Calculated properties

gaseous BCl2(OH) by PBE0-D3(BJ) => shortest B-Cl distance (centre to ligand) 1.745 Å, longest B-Cl distance (centre to ligand) 1.761 Å, B-O distance (centre to ligand) 1.341 Å, intrinsic atomic orbital charge on the central B 0.37 e, Bader charge on the central B 2.19 e
gaseous BCl2(OMe) by PBE0-D3(BJ) => shortest B-Cl distance (centre to ligand) 1.751 Å, longest B-Cl distance (centre to ligand) 1.762 Å, B-O distance (centre to ligand) 1.332 Å, intrinsic atomic orbital charge on the central B 0.35 e, Bader charge on the central B 2.18 e
gaseous BCl3(AsH3)⁺, doublet, in loosely held pieces, cation of: (arsine)trichloroboron by ωB97X-D3(BJ) (remark: DFT may falsely share the charge between the ion's pieces) => shortest B-Cl distance 1.700 Å, B-As distance 3.514 Å
gaseous BCl2(O2CH)⁺, doublet, cation of: dichloro(formato)borane by ωB97X-D3(BJ) => shortest B-Cl distance (center to ligand) 1.681 Å, longest B-Cl distance (center to ligand) 1.772 Å, shortest B-O distance (center to ligand) 1.410 Å, longest B-O distance (center to ligand) 2.707 Å, Cl-B-Cl angle 124 degrees, smallest Cl-B-O angle 57 degrees